[DFT-r2SCAN] Zn5Ga7 (space group C2/m, #12): real part of the relative permittivity at 633 nm = -53, imaginary part of the dielectric function at 633 nm = 24